Calculations on Zr$_{2}$TiNi$_{4}$Sb$_{4}$ (space group I$\bar{4}$2m, no. 121) with r2SCAN + SOC (remark: The undoped crystal's own electrons and holes change the coefficient by 10 μV/K or more up to 10¹⁸ per cm³ at 600 K and up to 10¹⁹ at 900 K, and the second set's often at heavier doping and lower temperature too. Those values, of which some even have their sign reversed, hang on the gap, and on giving electrons and holes the same relaxation time. HSE06 gives these bands a gap of 0.69 eV) yield an undoped electrical conductivity over relaxation time at 300 K of 2.2e-05 ×10¹⁸ per Ω m s, an undoped electrical conductivity over relaxation time at 600 K of 0.025 ×10¹⁸ per Ω m s and an undoped electrical conductivity over relaxation time at 900 K of 0.35 ×10¹⁸ per Ω m s.
Calculations on RbLaMo$_{2}$O$_{8}$ (space group P4/nnc, no. 126) with r2SCAN meta-GGA yield a square root of the per-axis mean-square displacement (MSD) of Rb at 298 K of 0.141 Å, a square root of the per-axis mean-square displacement (MSD) of La at 298 K of 0.083 Å, a square root of the per-axis mean-square displacement (MSD) of Mo at 298 K of 0.087 Å and a square root of the per-axis mean-square displacement (MSD) of O at 298 K of 0.116 Å.